Computed values

compound, symmetry, case, method, mean density of states in a window of roughly ±0.2 eV centred on E_F [states/eV per atom]
Hf2TaNbGe2, Immm, "(100) surface, 5.7 Å film", HSE03, 0.899
Sc4RuCo, I422, -, N12, 1.111